Calculated properties

When interstitial Ta in GaAl3P4 (P-43m) (an ordered alloy, in the growth that favours it most, with chemical potentials relative to the elements of -1 eV for Ta) is calculated with r2SCAN with HSE06 band edges (remark: a lower state may be missing; not checked against measurements), the formation energy with Fermi level at valence band top (charge +2) is 2.21 eV, the formation energy with Fermi level at valence band top (charge +1) is 3.26 eV, the formation energy with Fermi level at valence band top (charge 0) is 5.04 eV, the formation energy with Fermi level at valence band top (charge -1) is 7.32 eV and the formation energy with Fermi level in mid gap is 4.42 eV.
We ran r2SCAN with HSE06 band edges on rhodium substituting for tantalum (Rh_Ta) in orthorhombic Ta3N5 (8f Wyckoff site, 6 N neighbours at a mean 2.09 Å, Δμ_Rh = -0.3 eV, Δμ_Ta = -1.68 eV) (remark: not checked against measurements) and found that its formation energy with Fermi level at valence band top (charge -2) is 7.72 eV and its formation energy with Fermi level at valence band top (charge -4) is 13.11 eV.
When antimony substituting for sulfur (Sb_S) in Zn4SeS3 (P-43m) (alloy with ordered site occupancies, growth conditions best suited to forming the defect, μ_Sb − μ_Sb(elemental) = -0.15 eV, μ_S − μ_S(elemental) = -1.97 eV) is calculated with r2SCAN with HSE06 band edges (remark: not checked against measurements), the formation energy with Fermi level at valence band top (charge +2) is 0.49 eV, the formation energy with Fermi level at valence band top (charge +1) is 0.63 eV, the formation energy with Fermi level at valence band top (charge -1) is 2.93 eV and the formation energy with Fermi level in mid gap is 1.41 eV.
We ran r2SCAN+rVV10 with HSE06 band edges on iron at an interstitial site (Fe_i) in hexagonal CdSe (best-case growth conditions for incorporation, μ_Fe = 0 eV with the elemental standard state as zero) (remark: a lower state may be missing; not checked against measurements) and found that its formation energy with Fermi level at valence band top (charge +2) is -0.21 eV, its formation energy with Fermi level at valence band top (charge +1) is 0.81 eV and its formation energy with Fermi level in mid gap is 1.37 eV.
We ran r2SCAN with HSE06 band edges on hafnium substituting for zinc (Hf_Zn) in MgZn3Se4 (P-43m) (alloy with ordered site occupancies, growth conditions best suited to forming the defect, μ_Hf − μ_Hf(elemental) = -1.25 eV, μ_Zn − μ_Zn(elemental) = 0 eV) (remark: not checked against measurements) and found that its formation energy with Fermi level at valence band top (charge +2) is -1.52 eV, its formation energy with Fermi level at valence band top (charge +1) is 0.34 eV, its formation energy with Fermi level at valence band top (charge 0) is 2.89 eV, its formation energy with Fermi level at valence band top (charge -1) is 5.84 eV, its formation energy with Fermi level at valence band top (charge -2) is 8.86 eV and its formation energy with Fermi level in mid gap is 1.12 eV.
We ran r2SCAN+rVV10 with HSE06 band edges on cobalt at an interstitial site (Co_i) in Mg3CdTe4 (P-43m) (ordered alloy, under the most favorable growth conditions for the defect, Δμ_Co = 0 eV relative to the elemental phase) (remark: a lower state may be missing; an unsure finite-size correction; not checked against measurements) and found that its formation energy with Fermi level at valence band top (charge +3) is 0.54 eV.
When potassium substituting for indium (K_In) in InAl3As4 (P-43m) (alloy with ordered site occupancies, growth conditions best suited to forming the defect, μ_K − μ_K(elemental) = -1.18 eV, μ_In − μ_In(elemental) = -0.63 eV) is calculated with r2SCAN with HSE06 band edges (remark: not checked against measurements), the formation energy with Fermi level at valence band top (charge +1) is 3.33 eV, the formation energy with Fermi level at valence band top (charge 0) is 3.79 eV, the formation energy with Fermi level at valence band top (charge -1) is 4.54 eV, the formation energy with Fermi level at valence band top (charge -2) is 5.85 eV and the formation energy with Fermi level in mid gap is 3.47 eV.
We ran r2SCAN+rVV10 with HSE06 band edges on nitrogen at an interstitial site (N_i) in BiSbTe3 (P2/m) (ordered alloy, under the most favorable growth conditions for the defect, Δμ_N = -1.03 eV relative to the elemental phase) (remark: an unsure finite-size correction; a lower state may be missing; not checked against measurements) and found that its formation energy with Fermi level at valence band top (charge -1) is 3.58 eV, its formation energy with Fermi level at valence band top (charge -3) is 4.85 eV and its formation energy with Fermi level in mid gap is 3.28 eV.
We ran HSE06 on boron substituting for oxygen (B_O) in zircon-type ZrSiO4 (Δμi = 0 for all elements, relative to the elemental phases) (remark: not checked against measurements) and found that its formation energy with Fermi level at valence band top (charge -2) is 19.43 eV and its formation energy with Fermi level at valence band top (charge -3) is 25.26 eV.
When niobium substituting for aluminum (Nb_Al) in Al4Sb3As (P-43m) (alloy with ordered site occupancies, growth conditions best suited to forming the defect, μ_Nb − μ_Nb(elemental) = -0.81 eV, μ_Al − μ_Al(elemental) = -0.37 eV) is calculated with r2SCAN+rVV10 with HSE06 band edges (remark: not checked against measurements), the formation energy with Fermi level at valence band top (charge +2) is 2.25 eV, the formation energy with Fermi level at valence band top (charge +1) is 2.21 eV, the formation energy with Fermi level at valence band top (charge 0) is 2.54 eV, the formation energy with Fermi level at valence band top (charge -1) is 4.02 eV and the formation energy with Fermi level in mid gap is 2.54 eV.
We ran r2SCAN+rVV10 with HSE06 band edges on germanium substituting for lead (Ge_Pb) in clausthalite (PbSe) (optimal growth conditions for doping, Ge at 0 eV and Pb at -0.84 eV on a chemical-potential scale where the pure elements are 0) (remark: not checked against measurements) and found that its formation energy with Fermi level at valence band top (charge 0) is 0.40 eV and its formation energy with Fermi level in mid gap is 0.40 eV.
When cobalt substituting for silicon (Co_Si) in Si2CN4 (Aea2) (at chemical potentials of 0 eV (Co) and -2.98 eV (Si) with respect to the elemental reference phases) is calculated with r2SCAN with HSE06 band edges (remark: the host itself is unstable; the chemical potentials are unsure; an unsure finite-size correction; not checked against measurements), the formation energy with Fermi level at valence band top (charge -3) is 13.70 eV.
When hafnium substituting for aluminum (Hf_Al) in GaAlSb2 (P-4m2) (alloy with ordered site occupancies, growth conditions best suited to forming the defect, μ_Hf − μ_Hf(elemental) = -1.19 eV, μ_Al − μ_Al(elemental) = -0.26 eV) is calculated with r2SCAN+rVV10 with HSE06 band edges (remark: not converged with the cell's size; not checked against measurements), the formation energy with Fermi level at valence band top (charge -1) is 3.92 eV.
When chromium at an interstitial site (Cr_i) in Aurivillius-phase SrBi2Ta2O9 (Cmc21) (best-case growth conditions for incorporation, μ_Cr = -2.76 eV with the elemental standard state as zero) is calculated with r2SCAN with HSE06 band edges (remark: a lower state may be missing; an unsure finite-size correction; not checked against measurements), the formation energy with Fermi level at valence band top (charge +6) is -10.28 eV.
We ran r2SCAN+rVV10 with HSE06 band edges on silver substituting for hafnium (Ag_Hf) in CdI2-type HfS2 (optimal growth conditions for doping, Ag at -0.09 eV and Hf at -5.1 eV on a chemical-potential scale where the pure elements are 0) (remark: not checked against measurements) and found that its formation energy with Fermi level at valence band top (charge +1) is 2.16 eV, its formation energy with Fermi level at valence band top (charge 0) is 2.30 eV, its formation energy with Fermi level at valence band top (charge -1) is 2.75 eV and its formation energy with Fermi level in mid gap is 1.82 eV.
When tantalum at an interstitial site (Ta_i) in bromellite (BeO) (best-case growth conditions for incorporation, μ_Ta = 0 eV with the elemental standard state as zero) is calculated with r2SCAN with HSE06 band edges (remark: a lower state may be missing; not checked against measurements), the formation energy with Fermi level at valence band top (charge 0) is 15.77 eV and the formation energy with Fermi level at valence band top (charge -1) is 22.76 eV.